DFT results

| crystal | system | theory | remark | result |
|---|---|---|---|---|
| amorphous In-Ga-Zn-O (In:Ga:Zn = 3:2:1) | O atom (bonded to 2 In and 1 Ga; 3.37 Å from the defect) at an O vacancy (charge 0; the missing O was bonded to 1 In, 1 Ga and 2 Zn; nearest metals In at 1.7 Å, Zn at 1.9 Å, Zn at 2.2 Å, Ga at 2.6 Å and In at 3.6 Å) | r2SCAN | not checked against measurements; a learned potential made the glass; includes a lasting rearrangement of the glass; with the core hole its sign may differ | initial-state O 1s binding-energy shift (relative to its element's mean in the defect-free film) 0.05 eV; initial-state O 1s binding-energy shift (relative to the same atom without the defect) -0.29 eV |
| Si₂H₆* + Br* → SiH₃SiH₂* + HBr* on TaSi₂(101̄2) (Si termination, precovered with 7.9 Br per nm²) | slab area 1.53 × 10⁻¹⁴ cm² per cell | harmonic transition-state theory on r2SCAN+rVV10//rev-vdW-DF2 | the same calculation in rev-vdW-DF2 missed its lab check on clean surfaces' barriers; the surface itself rearranges; an adsorbed state may be short-lived; the layer has a lower arrangement that the search missed; the barrier may be too high, as the path starts above the reactants' lowest state; the layer rearranges into a higher form than its reference, and a lower one may exist; may include a further rebuilding of the surface | log10 of the backward rate constant in s⁻¹ (300 °C, per site at unit coverages) 0.5 |